Relaxed structures from a DFT study of Cu on In's site at the P core of the perfect 60° dislocation in InP (F-43m)

They can include metastable forms and reference structures, such as a clean host or a free molecule. Learned potentials proposed many of the starting structures, and made any amorphous part.

The defect in the dipole's cell (CuIn287P288, charge -1, net moment 1 μB), relaxed in r2SCAN:
576
Lattice="19.6787 -20.5315 -0.9592 23.5939 20.5315 0.4259 0 0 16.707" pbc="T T T"
P 25.762 -0.464 -0.304
P 23.925 -3.842 -0.031
In 19.033 -2.972 -0.032
In 26.341 -2.982 -0.026
P 21.704 -7.252 0.14
In 24.112 -6.404 0.112
P 16.686 -3.877 0.068
P 31.579 -3.562 0.102
P 21.534 -17.528 0.192
In 23.99 -16.654 0.179
P 24.142 -14.085 0.222
In 26.59 -13.262 0.231
P 26.643 -10.67 0.206
In 21.776 -9.815 0.205
In 29.073 -9.788 0.237
P 29.087 -7.177 0.158
In 16.891 -6.424 0.215
In 31.517 -6.21 0.203
In 16.814 -16.689 0.25
P 16.954 -14.133 0.32
In 19.347 -13.242 0.251
P 19.376 -10.683 0.257
In 14.613 -9.871 0.38
P 14.54 -7.338 0.391
In 11.982 -3.073 0.431
In 34.219 -2.899 0.386
P 12.236 -10.736 0.519
P 42.209 -0.466 0.548
In 9.784 -6.535 0.579
P 35.086 -0.444 0.606
In 37.544 0.424 0.568
P 7.393 -7.31 0.725
P 9.689 -4.018 0.657
In 5.502 -2.898 0.823
P 38.01 2.954 0.753
In 35.842 7.275 0.879
P 6.402 -0.443 0.998
In 33.416 4.023 0.957
P 33.428 6.539 1.001
In 9.09 0.391 1.149
In 1.397 0.459 1.066
In 31.009 10.7 1.082
P 9.289 2.949 1.164
P 31.088 3.097 1.18
In 28.648 7.37 1.178
P 28.61 9.895 1.195
In 11.823 3.708 1.345
P 11.783 6.323 1.294
P 26.305 6.418 1.315
P 21.492 9.824 1.344
P 14.212 9.856 1.276
In 16.652 10.689 1.333
In 23.892 10.706 1.303
P 16.735 13.267 1.321
P 23.977 13.264 1.325
In 26.375 14.179 1.264
P 26.652 16.725 1.333
In 26.453 3.868 1.398
P 19.114 6.403 1.404
In 14.2 7.249 1.353
In 21.521 7.262 1.386
In 19.185 14.102 1.355
P 19.43 16.66 1.41
In 21.893 17.552 1.411
P 16.852 2.979 1.488
P 24.099 2.964 1.498
In 19.265 3.84 1.507
P 14.909 -0.514 1.632
In 17.269 0.437 1.704
In 24.505 0.429 1.739
P 22.137 -0.459 1.762
P 29.327 -0.417 1.764
In 22.652 -2.985 2.032
P 20.264 -3.845 2.072
P 27.671 -3.799 2.096
In 15.475 -3.009 2.134
In 30.119 -2.876 2.131
P 25.367 -7.243 2.212
In 20.478 -6.398 2.221
In 27.79 -6.371 2.231
P 17.953 -17.57 2.327
In 20.368 -16.659 2.281
P 20.527 -14.098 2.335
In 22.944 -13.231 2.309
P 22.989 -10.663 2.296
P 30.275 -10.7 2.344
In 18.183 -9.825 2.349
In 25.412 -9.818 2.287
P 18.098 -7.274 2.301
P 32.73 -7.145 2.318
In 31.443 0.794 2.317
In 15.803 -13.25 2.418
In 35.208 -6.383 2.447
P 15.806 -10.709 2.455
In 13.339 -6.488 2.476
P 13.186 -3.958 2.469
P 35.412 -3.813 2.481
In 37.932 -2.989 2.54
In 11.029 -9.887 2.598
P 10.979 -7.368 2.642
P 38.639 -0.495 2.649
In 41.081 0.426 2.638
In 34.164 0.635 2.737
In 6.281 -6.423 2.842
In 8.775 -3.146 2.874
In 36.94 3.901 2.859
P 37.012 6.432 2.946
P 6.378 -3.884 2.959
P 34.553 3.141 3.015
P 2.609 -0.428 3.115
In 5.141 0.432 3.082
In 32.241 7.376 3.094
P 5.522 2.991 3.213
In 29.915 4.084 3.216
P 32.207 9.894 3.154
In 8.019 3.786 3.262
P 8.117 6.378 3.287
P 29.841 6.593 3.258
In 27.443 10.736 3.302
P 9.597 -0.733 3.375
In 10.566 7.217 3.372
In 25.114 7.283 3.406
P 17.867 9.825 3.428
P 25.067 9.834 3.386
In 20.29 10.679 3.433
In 13.003 10.767 3.351
P 20.38 13.243 3.44
P 27.48 13.275 3.352
In 22.801 14.126 3.419
In 25.509 17.601 3.424
P 13.145 2.872 3.459
P 27.651 2.992 3.48
P 15.454 6.392 3.457
P 22.732 6.4 3.477
In 17.879 7.251 3.484
P 23.069 16.681 3.479
In 13.608 0.307 3.64
P 20.508 2.974 3.615
In 15.561 3.809 3.553
In 22.892 3.844 3.575
P 18.528 -0.444 3.833
In 20.908 0.432 3.826
In 28.034 0.453 3.794
P 25.699 -0.475 3.867
P 23.916 -3.846 4.146
In 19.036 -2.967 4.141
In 26.331 -2.983 4.148
P 16.69 -3.872 4.239
In 24.001 -16.674 4.35
P 21.699 -7.252 4.317
P 29.088 -7.175 4.337
In 24.108 -6.406 4.288
P 31.585 -3.546 4.275
P 21.542 -17.534 4.357
In 16.812 -16.692 4.423
P 24.146 -14.099 4.391
In 26.59 -13.265 4.414
In 19.345 -13.242 4.428
P 19.374 -10.683 4.434
P 26.643 -10.673 4.383
In 21.773 -9.814 4.382
In 29.074 -9.787 4.42
In 16.893 -6.417 4.387
In 31.517 -6.196 4.383
P 16.955 -14.137 4.492
In 14.615 -9.858 4.547
P 14.538 -7.324 4.55
P 11.474 -0.687 4.513
In 12.08 -3.14 4.621
In 34.238 -2.869 4.559
P 12.232 -10.703 4.667
P 42.222 -0.467 4.713
In 37.543 0.412 4.748
In 9.814 -6.627 4.78
P 35.106 -0.43 4.81
P 7.399 -7.331 4.912
P 9.801 -4.138 4.92
P 38.015 2.942 4.923
In 35.849 7.307 5.038
In 5.366 -2.925 5.077
In 33.433 4.073 5.122
In 1.423 0.453 5.205
P 33.435 6.582 5.163
P 6.084 -0.442 5.285
P 31.049 3.297 5.316
In 31.006 10.683 5.264
In 8.588 0.418 5.397
P 9.225 2.922 5.389
In 28.649 7.359 5.373
P 28.606 9.884 5.383
In 31.468 0.796 5.474
In 11.796 3.633 5.519
In 26.449 3.868 5.548
P 11.773 6.274 5.471
P 26.302 6.418 5.493
In 14.186 7.229 5.528
P 14.207 9.842 5.453
P 21.486 9.817 5.522
In 16.647 10.684 5.511
In 23.885 10.696 5.481
P 16.733 13.265 5.5
P 23.954 13.253 5.507
In 19.183 14.102 5.529
In 26.346 14.161 5.454
P 26.554 16.71 5.537
P 19.113 6.399 5.582
In 21.519 7.257 5.562
P 19.431 16.662 5.582
In 21.899 17.552 5.57
P 16.853 2.971 5.673
P 24.097 2.962 5.678
In 19.261 3.836 5.686
P 14.934 -0.529 5.813
P 29.297 -0.394 5.911
In 17.276 0.426 5.895
In 24.502 0.428 5.937
P 22.128 -0.456 5.96
In 22.649 -2.983 6.21
P 20.262 -3.842 6.251
P 27.671 -3.791 6.269
In 15.502 -3.007 6.325
In 30.112 -2.842 6.288
P 25.367 -7.241 6.387
In 20.474 -6.397 6.399
In 27.789 -6.364 6.406
P 17.951 -17.575 6.499
In 20.369 -16.668 6.453
P 20.526 -14.104 6.507
In 22.944 -13.236 6.48
P 22.986 -10.666 6.469
P 30.274 -10.717 6.52
In 18.18 -9.825 6.525
In 25.41 -9.817 6.463
P 18.094 -7.272 6.478
P 32.729 -7.151 6.491
In 15.797 -13.262 6.588
P 15.805 -10.72 6.617
In 35.205 -6.378 6.626
In 13.357 -6.523 6.665
P 13.236 -4.004 6.679
P 35.404 -3.806 6.663
In 37.927 -2.99 6.714
In 11.04 -9.932 6.784
P 11.006 -7.423 6.845
P 38.621 -0.493 6.842
In 41.074 0.42 6.811
In 33.883 0.634 6.839
In 6.279 -6.441 7.023
In 8.776 -3.178 7.041
In 36.914 3.883 7.013
P 6.375 -3.907 7.144
P 37.005 6.418 7.1
P 34.53 3.104 7.162
P 2.474 -0.428 7.332
In 32.241 7.361 7.273
P 32.208 9.877 7.334
In 4.937 0.467 7.369
P 5.486 2.999 7.414
In 29.898 4.052 7.423
P 9.529 -0.746 7.5
In 7.992 3.795 7.485
P 8.104 6.383 7.478
P 29.846 6.569 7.455
In 10.563 7.192 7.55
In 27.436 10.731 7.484
In 12.999 10.759 7.527
P 27.474 13.268 7.532
P 13.126 2.847 7.638
P 15.442 6.378 7.633
In 25.107 7.275 7.584
P 17.857 9.813 7.605
P 25.06 9.826 7.565
In 20.279 10.668 7.61
P 20.363 13.232 7.618
In 22.78 14.115 7.602
In 25.435 17.593 7.637
P 27.624 3.018 7.662
In 15.538 3.794 7.727
P 22.724 6.394 7.656
In 17.867 7.239 7.661
P 23.015 16.67 7.666
In 13.548 0.274 7.778
P 20.499 2.97 7.797
In 22.886 3.839 7.753
P 25.757 -0.453 8.05
P 18.498 -0.447 8.043
In 20.883 0.428 8.021
In 28.095 0.514 7.952
P 23.92 -3.839 8.323
In 19.044 -2.967 8.327
In 26.335 -2.971 8.319
P 16.701 -3.87 8.435
P 31.574 -3.551 8.44
P 21.522 -17.529 8.541
In 23.979 -16.652 8.548
P 21.699 -7.252 8.494
P 29.087 -7.178 8.508
In 24.108 -6.402 8.463
In 16.803 -16.697 8.595
P 24.136 -14.082 8.571
In 26.584 -13.257 8.605
In 19.342 -13.248 8.603
P 19.37 -10.685 8.611
P 26.64 -10.666 8.56
In 21.771 -9.817 8.558
In 29.073 -9.791 8.592
In 16.897 -6.417 8.572
In 31.515 -6.201 8.552
P 16.947 -14.138 8.67
In 14.627 -9.896 8.723
P 14.561 -7.368 8.725
In 34.212 -2.862 8.736
P 11.405 -0.677 8.671
P 12.249 -10.759 8.838
In 12.049 -3.131 8.763
P 42.168 -0.472 8.906
P 34.955 -0.373 8.926
In 37.45 0.428 8.902
In 9.81 -6.649 8.952
P 7.397 -7.35 9.09
P 9.792 -4.162 9.089
P 37.994 2.949 9.092
In 35.854 7.258 9.208
In 5.346 -2.931 9.252
In 33.448 4.037 9.27
P 33.434 6.547 9.337
In 1.342 0.467 9.427
In 31.006 10.666 9.442
P 6.024 -0.448 9.469
P 31.079 3.204 9.484
In 8.565 0.343 9.579
P 9.193 2.871 9.58
In 28.644 7.358 9.551
P 14.2 9.828 9.629
P 28.603 9.88 9.563
In 26.336 14.152 9.633
In 11.747 3.587 9.69
In 26.434 3.874 9.743
P 11.762 6.244 9.653
P 26.297 6.419 9.675
In 14.169 7.211 9.704
In 21.506 7.245 9.741
P 21.475 9.806 9.699
In 16.638 10.674 9.688
In 23.875 10.687 9.658
P 23.943 13.243 9.683
P 16.725 13.256 9.676
In 19.172 14.094 9.71
P 26.535 16.699 9.715
P 19.098 6.383 9.76
P 19.409 16.653 9.765
In 21.868 17.544 9.765
P 16.821 2.955 9.855
P 24.09 2.957 9.856
In 19.238 3.818 9.865
P 14.803 -0.533 10.065
P 22.14 -0.46 10.133
P 29.305 -0.418 10.091
In 17.184 0.404 10.089
In 24.513 0.425 10.102
In 31.418 0.852 10.339
P 20.262 -3.844 10.438
P 27.673 -3.794 10.441
In 22.65 -2.987 10.391
In 15.498 -2.994 10.508
In 30.122 -2.885 10.474
In 20.358 -16.668 10.64
P 22.986 -10.664 10.648
In 25.409 -9.815 10.64
P 25.367 -7.239 10.563
In 20.476 -6.398 10.579
In 27.791 -6.369 10.578
P 17.937 -17.574 10.678
P 20.522 -14.104 10.687
In 22.941 -13.234 10.665
P 30.272 -10.717 10.693
In 18.179 -9.825 10.706
P 18.094 -7.271 10.664
P 32.727 -7.151 10.664
In 15.801 -13.256 10.773
P 15.802 -10.713 10.816
In 13.362 -6.572 10.822
In 35.202 -6.377 10.798
P 13.252 -4.053 10.783
P 35.399 -3.8 10.831
In 11.048 -9.993 10.943
In 37.921 -2.986 10.897
P 11.021 -7.493 10.986
P 38.57 -0.479 10.992
In 41.035 0.424 10.997
In 34.051 0.66 11.111
In 6.265 -6.459 11.194
In 8.72 -3.197 11.176
In 36.942 3.899 11.203
P 6.33 -3.934 11.317
P 34.55 3.147 11.349
P 37.007 6.43 11.296
In 32.248 7.336 11.446
P 2.461 -0.429 11.507
P 32.207 9.849 11.508
In 4.932 0.469 11.58
P 5.478 3.005 11.583
In 29.912 4.041 11.586
P 8.1 6.367 11.65
P 29.85 6.549 11.623
In 8.001 3.759 11.704
In 10.549 7.191 11.721
P 25.052 9.821 11.742
In 27.429 10.716 11.664
In 12.997 10.757 11.7
P 27.462 13.25 11.708
P 9.226 -0.762 11.801
P 27.635 3.006 11.836
P 15.426 6.359 11.811
P 22.72 6.388 11.833
In 17.854 7.225 11.837
In 25.101 7.272 11.765
P 17.851 9.802 11.781
In 20.273 10.662 11.787
P 20.361 13.226 11.795
In 22.778 14.111 11.781
P 23.013 16.665 11.846
In 25.433 17.596 11.82
P 13.063 2.842 11.854
In 15.505 3.772 11.912
In 22.883 3.834 11.932
P 20.498 2.963 11.97
In 13.505 0.311 12.126
In 28.078 0.497 12.148
P 18.497 -0.453 12.2
P 25.752 -0.469 12.224
In 20.885 0.422 12.186
P 23.924 -3.843 12.501
In 19.03 -2.971 12.51
In 26.341 -2.985 12.499
In 24.112 -6.405 12.642
P 16.679 -3.868 12.621
P 31.578 -3.558 12.628
P 21.525 -17.533 12.723
In 23.985 -16.665 12.72
P 26.64 -10.668 12.736
In 21.773 -9.816 12.736
P 21.703 -7.253 12.671
P 29.087 -7.177 12.684
In 31.517 -6.21 12.73
In 16.809 -16.693 12.78
P 24.141 -14.089 12.752
In 26.591 -13.26 12.771
In 19.343 -13.246 12.782
P 19.373 -10.685 12.788
In 29.072 -9.79 12.764
In 16.884 -6.417 12.752
P 11.205 -0.923 12.77
P 16.95 -14.136 12.852
In 14.611 -9.87 12.916
P 14.535 -7.335 12.933
In 12.041 -3.36 12.873
In 34.22 -2.886 12.918
P 12.232 -10.733 13.047
In 9.808 -6.806 13.094
P 9.777 -4.34 13.128
P 42.181 -0.467 13.077
In 37.5 0.427 13.105
P 35.029 -0.415 13.163
P 7.375 -7.398 13.254
P 38.003 2.952 13.282
In 5.361 -2.828 13.401
In 35.85 7.279 13.405
In 33.442 4.04 13.47
P 33.433 6.551 13.525
P 6.166 -0.395 13.595
Cu 8.343 0.443 13.574
In 1.375 0.455 13.621
In 30.988 10.623 13.615
P 9.129 2.665 13.722
P 31.081 3.18 13.662
In 28.649 7.315 13.735
P 28.591 9.839 13.737
P 11.748 6.248 13.824
P 14.199 9.827 13.803
In 23.88 10.696 13.836
P 16.726 13.258 13.848
In 26.348 14.176 13.802
In 11.605 3.592 13.867
In 26.447 3.862 13.927
P 19.104 6.389 13.934
P 26.294 6.406 13.851
In 14.161 7.208 13.879
In 21.51 7.252 13.915
P 21.481 9.813 13.875
In 16.637 10.675 13.861
P 23.956 13.253 13.86
In 19.175 14.097 13.885
P 19.418 16.658 13.94
P 26.567 16.72 13.888
In 21.882 17.549 13.948
P 16.836 2.96 14.021
P 24.098 2.954 14.032
In 19.25 3.825 14.036
In 17.221 0.413 14.249
P 14.835 -0.52 14.251
P 22.147 -0.461 14.3
P 29.318 -0.418 14.278
In 24.521 0.423 14.282
P 20.267 -3.847 14.609
P 27.675 -3.796 14.624
In 22.654 -2.988 14.565
In 31.446 0.83 14.551
P 25.369 -7.24 14.742
In 15.452 -3.011 14.688
In 30.124 -2.887 14.661
P 10.019 -0.758 14.681
In 20.366 -16.662 14.816
In 22.945 -13.232 14.838
P 22.989 -10.663 14.826
In 25.412 -9.816 14.817
P 18.096 -7.274 14.834
P 32.73 -7.151 14.844
In 20.478 -6.401 14.754
In 27.793 -6.372 14.758
P 17.948 -17.57 14.859
P 20.527 -14.1 14.865
P 30.273 -10.705 14.869
In 18.182 -9.826 14.881
In 15.801 -13.252 14.951
P 15.803 -10.711 14.99
In 13.333 -6.507 15.035
In 35.207 -6.386 14.974
P 13.169 -3.975 15.043
P 35.408 -3.813 15.011
In 8.887 -3.122 15.131
In 37.929 -2.992 15.075
In 11.036 -9.938 15.16
P 10.99 -7.426 15.222
P 38.622 -0.493 15.176
In 41.072 0.426 15.175
In 6.303 -6.402 15.344
In 34.08 0.663 15.302
P 6.47 -3.865 15.401
In 36.941 3.904 15.388
P 34.55 3.151 15.542
P 37.008 6.433 15.48
In 32.249 7.346 15.637
P 2.542 -0.429 15.697
In 5.062 0.45 15.679
In 8.009 3.76 15.726
P 32.205 9.862 15.693
P 5.494 3.002 15.77
In 29.941 3.999 15.807
P 8.108 6.366 15.823
P 29.863 6.52 15.809
In 27.443 10.747 15.826
In 10.551 7.209 15.883
In 25.109 7.282 15.94
P 25.068 9.835 15.916
In 13.001 10.76 15.874
P 27.499 13.286 15.868
P 13.119 2.927 15.978
P 27.644 2.998 16.02
P 15.449 6.398 15.984
P 22.727 6.399 16.007
In 17.876 7.25 16.012
P 17.863 9.822 15.956
In 20.285 10.676 15.963
P 20.373 13.239 15.97
In 22.792 14.122 15.956
P 23.042 16.675 16.025
In 25.469 17.604 15.995
P 20.505 2.972 16.143
In 15.553 3.82 16.075
In 22.891 3.843 16.105
In 13.564 0.41 16.268
In 20.898 0.429 16.349
P 18.518 -0.451 16.359
In 28.1 0.489 16.351
P 11.214 -0.654 16.538
